Simulation summary

reaction CH3CH2C(O)CHCHCHCH* + O* → CH3CHC(O)CHCHCHCH* + OH* on the Ir(111) surface by rev-vdW-DF2 (remark: the barrier may be too low, as DFT didn't follow the whole path) → length of the breaking C-H bond in the transition state 1.55 angstrom, H-O separation at the saddle point for the nascent bond 1.13 angstrom, magnitude of the imaginary frequency at the transition state in the rigid-slab approximation 611 1/cm, net Bader charge on the adsorbate in the activated complex -1.21 e, ZPE correction to the forward barrier -0.16 eV
amorphous SiO2 with 4.1 OH per 100 Å² of surface, reaction [C5H13O2Si]* + Mo(cht)(CO)3 → [C5H13O2Si]Mo(cht)(CO)2* + CO (Mo(cht)(CO)3 = tricarbonyl(cycloheptatriene)molybdenum) at a full inhibitor layer of trimethoxy(propyl)silane (bound by Si(nPr)(OMe)3 + H* → SiC5H13O2* + CH4O; 2.8 per nm²), 1.45 nm² surface unit cell, gas-phase pressure of 10 Pa by transition-state theory on optB88-vdW//r2SCAN+rVV10 (remark: not checked against measurements; an unconfirmed saddle; one patch of a glass that a learned potential made; the slab has a lower form; with estimated vibrations) → lg(r_net / s⁻¹) per site, competing pathways excluded, T = 150 °C -14.5, lg(r_net / s⁻¹) per site, competing pathways excluded, T = 250 °C -12.0, lg(r_net / s⁻¹) per site, competing pathways excluded, T = 350 °C -10.3
HZO (HfZrO4) (space group P21, #4), substitutional C impurity at the Zr site, chemically ordered alloy by G0W0 from r2SCAN + r2SCAN relaxation energies (remark: the carriers may be the host's own; a charge may not be stable; the host's gap may be too narrow; the carriers probably lie mostly on the host's atoms; not converged with the cell's size; not checked against measurements) → (+4/+3) defect level above the top of the valence band 1.10 eV
SiMeCl3 adsorbed on hydroxylated monoclinic ZrO2(-111), with 4.5 bridging OH per nm², coverage 0.75 per nm², reacted: split into SiCH3Cl2 (on O and Zr) and Cl (on Zr), 1 Si-Cl bond opened by r2SCAN+rVV10 (remark: not checked against measurements; other products may be lower) → reactive adsorption energy relative to the gas-phase molecule (negative = exothermic) -2.42 eV